RPBE on rescaled r²SCAN geometries run on Ta4N3 [I4/mmm] finished: formation energy = -0.75 eV/atom
r2SCAN meta-GGA run on Hf on Ta's site in amorphous Ru37Ta37N26, mean over sites (remark: a learned potential made the glass) finished: Bader charge of Hf = 1.92 e, Bader volume of Hf = 12.2 Å³, magnetic moment of Hf = 0 μB, distance from Hf to its nearest atom = 2.12 Å
r²SCAN on HSE06 geometries run on monoclinic hafnium(IV) oxide, Mg-Cu pair (Mg_{Hf}–Cu_{i}), charge 0, spin 1/2, about C1 symmetry, nucleus: Mg with 6 O at 2.01 to 2.33 Å and 1 Cu at 2.46 Å, part of the defect, 2.46 Å from the atom with the most spin finished: quadrupole coupling eQVzz/h of ²⁵Mg = 4.92 MHz, net spin on the atom (in its Voronoi cell) = -0.003 electrons
DD-r²SCAN run on zinc-blende indium monophosphide [F-43m], antisite P on the In sublattice (P_{In}), total spin moment of 1 μB in the +1 charge state and 0 μB in the 0 charge state, with a metastable structure in the 0 charge state finished: mass-weighted displacement ΔQ between the charge states (+1/0) = 2.84 amu^½ Å, largest displacement of an atom between the charge states (+1/0) = 0.15 Å
TASK run on interstitial O near the interface of monoclinic ZrO2(001) on amorphous SiO2, 2.4 Å into the monoclinic ZrO2 from interface 1, bonded to 1 O at charge +2, bonded to 1 Si + 1 Zr at charge -2 (remark: one site in one model; includes a wider rearrangement of the stack; the defect moves or rebonds away from this site; not converged with the cell's size; its depth differs with its charge; the same calculation in HSE06 missed its lab check) finished: transition level above valence band of monoclinic ZrO2 (+2/0) = 2.29 eV
r2SCAN meta-GGA run on zinc-blende GaP [F-43m], O on P's site next to O on P's site, charge +2, C2v symmetry, local vibrational mode: the highest of 6 found about its light atoms, shared by the defect's O and O finished: share of the mode's kinetic energy (on the other of the defect's two O) = 0.44, share of the mode's kinetic energy (on one of the defect's two O) = 0.44, share of the mode's kinetic energy (on a Ga 1.99 Å from the defect's O) = 0.03, angle of the motion from a ⟨111⟩ direction (for the other of the defect's two O) = 13 degrees
BEEF-vdW on rev-vdW-DF2 geometries run on bare Ni(111), ordered monolayer of the phosphonic acid C7H9O3P (R-PO(OH)2 → RPO3H* + ½ H2, R = benzyl), 4.81 molecules per nm², 2 per cell (remark: not checked against measurements) finished: reaction energy per molecule (from the uncoated surface and the gas, negative if favourable) = -1.10 eV, work function of the uncoated surface = 5.28 eV
HSE06 on r²SCAN geometries run on amorphous In-Ga-Zn oxide (In:Ga:Zn = 2:3:1), O atom (neighbours Ga at 1.85 Å (which has 3 O), Ga at 1.92 Å (5 O), In at 2.30 Å (5 O); 2.5 Å from the defect) at an O vacancy with one H 2.3 Å away (charge 0; as H on metal; the missing O was bonded to 2 In and 1 Ga; the metals nearest to the vacant site are Ga at 1.7 Å, In at 1.8 Å, In at 2.5 Å, Ga at 2.9 Å and Zn at 3.1 Å) (remark: not checked against measurements; a learned potential made the glass; this form is never the stable one in HSE06) finished: isotropic ¹⁷O hyperfine coupling = -38.2 MHz, principal ¹⁷O hyperfine value (smallest in size) = -31.7 MHz, principal ¹⁷O hyperfine value (middle in size) = -32.1 MHz, principal ¹⁷O hyperfine value (largest in size) = -50.9 MHz
harmonic transition-state theory on r²SCAN+rVV10//rev-vdW-DF2 run on AlH(CH3)Cl_ads → Al(CH3)Cl_ads + H_ads on aluminum-terminated Ni2Al3(10-11) (remark: the same calculation in rev-vdW-DF2 missed its lab check on barriers) finished: log10 of the forward rate constant in s⁻¹ (200 °C) = 7.6, log10 of the forward rate constant in s⁻¹ (300 °C) = 8.6, log10 of the forward rate constant in s⁻¹ (400 °C) = 9.3, log10 of the backward rate constant in s⁻¹ (300 °C, per site at unit coverages) = 10.3, log10 of the reaction probability per collision from the gas (300 °C) = 0.0
r²SCAN ΔSCF on r²SCAN+rVV10 geometries run on clean InAs(110), C atom (in C2H6Al; bonded to 3 H and Al; C-Al 1.98 Å) of the adsorbed product of the step AlMe3 → AlMe2* + Me*, surface coverage 0.64 nm⁻² (remark: not checked against measurements; the product may have lower forms) finished: core-level C 1s binding-energy shift (relative to C bonded to 3 H and Al in gaseous AlMe3) = -1.12 eV, initial-state part of the C 1s shift (relative to C bonded to 3 H and Al in gaseous AlMe3) = 1.02 eV, final-state (screening) part of the C 1s shift (relative to C bonded to 3 H and Al in gaseous AlMe3) = -2.14 eV
ωB97M-V/SMD//B3LYP-D4 run on second transition state in the aqueous cleavage of the Ge-Ge bond of Ge(GeH3)2(OH)-GeH3 (a cluster model of germanium) by water (helped by H3PO4), 3 further explicit waters, etchant at 1 mol/L, direct path with no adduct; at this point: 3 H transfers finished: intrinsic atomic orbital charge on the central Ge = 0.88 e, intrinsic atomic orbital charge on the leaving Ge = -0.38 e
HSE06 on r²SCAN geometries run on non-crystalline In-Ga oxide of metal composition In:Ga = 1:2, O atom (bonded to 1 In and 2 Ga; 2.96 Å from the defect) at an O vacancy holding two H (charge +2; as one H on metal and a hydroxyl; the missing O was bonded to 2 In and 1 Ga; nearest metals Ga at 1.9 Å, In at 2.7 Å, Ga at 3.0 Å, Ga at 3.2 Å and In at 3.4 Å) (remark: such values missed their lab check; a learned potential made the glass) finished: quadrupole coupling C_Q of ¹⁷O = 5.92 MHz
PBEsol on HSE06 geometries run on alpha-aluminum(III) oxide [R-3c], N-Zr pair (N_{O}–Zr_{Al}), charge -1, spin 1/2, about C1 symmetry, nucleus: Zr with 1 N at 2.06 Å and 5 O at 2.07 to 2.22 Å, part of the defect and with the most spin (remark: hardly checked against measurements for such a metal; the orbital term is left out, and may be large; the isotropic part lacks core polarization) finished: axial ⁹¹Zr hyperfine coupling b (A∥ = a + 2b) = 26.3 MHz
ωB97M-V/SMD//B3LYP-D4 with 12 explicit outer waters and a learned potential's vibrations run on the aqueous conversion of [Zn(CH2N5)(OH)(H2O)3] (trigonal bipyramidal, singlet, ligand bound by 1 ring N) to [Zn(CH2N5)(OH)(H2O)2] (tetrahedral, singlet, ligand bound by 1 ring N), balanced by liquid water; ligand, in any protonation state: 5-aminotetrazolate (remark: not checked against measurements; unsure by about 10 kJ/mol) finished: standard Gibbs energy change at 25 °C = 8.0 kJ/mol
HSE06 hybrid DFT run on Ga vacancy near the interface between Al2O3 and In0.5Ga0.5As(110), interface 1 (Al2O3 on the upper (110) face of In0.5Ga0.5As), 5.0 Å into In0.5Ga0.5As, bonded to 4 As (remark: one site in one model; a metastable level; not converged with the cell's size; this method missed its lab check) finished: transition level above valence band of In0.5Ga0.5As (-1/-2) = 0.17 eV, transition level below conduction band of In0.5Ga0.5As (-1/-2) = 0.35 eV, transition level above valence band of amorphous Al2O3 (-1/-2) = 4.23 eV, transition level below conduction band of amorphous Al2O3 (-1/-2) = 1.21 eV
r²SCAN on HSE06 geometries run on wurtzite aluminium nitride, Al-site Ru (Ru_{Al}), charge -2, spin 3/2, about C3v symmetry, nucleus: Al with 4 N at 1.87 to 1.91 Å, 5.26 Å from the atom with the most spin, mean of 6 alike (remark: the isotropic part lacks core polarization) finished: isotropic ²⁷Al hyperfine coupling a = 1.89 MHz, axial ²⁷Al hyperfine coupling b (A∥ = a + 2b) = 0.22 MHz
harmonic transition-state theory on rev-vdW-DF2 run on elementary step SiH3N(CH3)2* → N(CH3)2* + SiH3* on NiSi(111) (Ni/Si termination) precovered with 1.9 acetylacetonate per nm², 1.54 nm² cell, acac: acetylacetonate (remark: this method missed its lab check on clean surfaces' barriers; an adsorbed state may be short-lived; no saddle, and the path may rise further; may be too fast, as any rise to the separated fragments isn't counted) finished: log10 of the forward rate constant in s⁻¹ (200 °C) = 5.2, log10 of the forward rate constant in s⁻¹ (300 °C) = 6.1, log10 of the forward rate constant in s⁻¹ (400 °C) = 6.8
HSE06 hybrid DFT run on O vacancy decorated with 2 H atoms in the interfacial region of HfO2 on Ge(001), 0.4 Å deep in a-HfO2 from interface 1 (top (001) surface of Ge) (remark: one site in one model; one charge is only metastable; includes a wider rearrangement of the stack; its rebonding leaves an atom further out short of a bond; this method missed its lab check) finished: transition level above valence band of Ge (0/-1) = 2.07 eV, transition level above valence band of Ge (0/-2) = 1.33 eV
r²SCAN+rVV10 run on amorphous GeS2, one CH4 molecule, at one cell's lowest site, centred 3.13 Å from the nearest atom of the undisturbed glass, closest contact H to S 2.91 Å, at rest (remark: a learned potential made the glass) finished: harmonic wavenumber of the guest with the glass held still (7th highest mode) = 1310 cm-1, harmonic wavenumber of the guest with the glass held still (8th highest mode) = 1300 cm-1, harmonic wavenumber of the guest with the glass held still (9th highest mode) = 1290 cm-1, harmonic wavenumber of the guest with the glass held still (10th highest mode) = 260 cm-1, harmonic wavenumber of the guest with the glass held still (11th highest mode) = 180 cm-1, harmonic wavenumber of the guest with the glass held still (12th highest mode) = 150 cm-1
rev-vdW-DF2 run on inward diffusion of H at the Ir(111) surface, the most weakly bound atom of an adsorbed layer of 10.3 H atoms/nm² (6 per cell), with the others left on the surface, from its most stable site up to 2.15 Å deep to that 2.15 to 4.3 Å deep (remark: not checked against measurements; metastable, as a structure with another adatom moved lies lower; not the effective barrier, as the route passes a lower minimum that would trap the atom) finished: energy of the saddle point relative to the starting site (without zero-point energy) = 0.30 eV
G0W0@ωB97X-D3(BJ)//ωB97X-D3(BJ) run on gaseous C7F8, name: octafluorotoluene finished: binding energy of occupied level 7 (counted from the highest, with levels of like energy grouped) = 16.5 eV, binding energy of occupied level 8 (counted from the highest, with levels of like energy grouped) = 17.1 eV, binding energy of occupied level 9 (counted from the highest, with levels of like energy grouped) = 17.7 eV, binding energy of occupied level 10 (counted from the highest, with levels of like energy grouped) = 18.4 eV, binding energy of occupied level 11 (counted from the highest, with levels of like energy grouped) = 18.4 eV, binding energy of occupied level 12 (counted from the highest, with levels of like energy grouped) = 19.0 eV
r²SCAN+rVV10//rev-vdW-DF2 run on NH3 adsorbed on Ru(0001) precovered with 1.3 hfac per nm², 1.59 nm² cell, hfac: hexafluoroacetylacetonate (remark: the same calculation in rev-vdW-DF2 missed its lab check on clean surfaces; the clean surface's cell may differ in width) finished: change in adsorption energy from the clean surface (positive if weaker) = -0.46 eV
r²SCAN+rVV10 run on initially adsorbate-free monoclinic WO3(001) after uptake of 0.9 HF per nm², simulation cell with a 1.08 nm² cross-section parallel to the surface finished: mean Bader charge (added H bonded to 1 F) = 0.74 e, mean H-F bond length (added H bonded to 1 F) = 0.987 Å
r2SCAN meta-GGA run on HfN (hafnium(III) nitride) [Fm-3m], under [111] uniaxial tensile stress (remark: past the first instability in r2SCAN) finished: transverse strain (along [1-10], at 20% tensile strain) = -3.9 %, transverse strain (along [1-10], at 22.5% tensile strain) = -4.0 %, transverse strain (along [1-10], at 25% tensile strain) = -4.1 %, transverse strain (along [1-10], at 27.5% tensile strain) = -4.2 %, transverse strain (along [1-10], at 30% tensile strain) = -4.2 %, transverse strain (along [1-10], at 32.5% tensile strain) = -4.2 %